Calculations on NSr2Tl [Cmcm] (wavelength: 633, thickness: 10) with r2SCAN meta-GGA yield a minimum plasma energy over polarizations of 0.82 eV, a reflectance (633 nm) of 43 %, a −Re(ε)/Im(ε) at a wavelength of 633 nm of 0.00, a CIELAB L* of 66, a CIELAB a* of 9 and a b* value of -4.
With r2SCAN meta-GGA, we obtain for Li2SbSn [Fm-3m] a minimum plasma energy over polarizations of 9.15 eV, a solar absorption efficiency of a flat surface of 10 %, a −Re(ε)/Im(ε) at a wavelength of 300 nm of 0.00, a reflectance (300 nm) of 31 %, a visible light transmittance of a film 10 nm thick of 38 % and a difference in reflectivity between polarization directions at a wavelength of 300 nm of 0 points.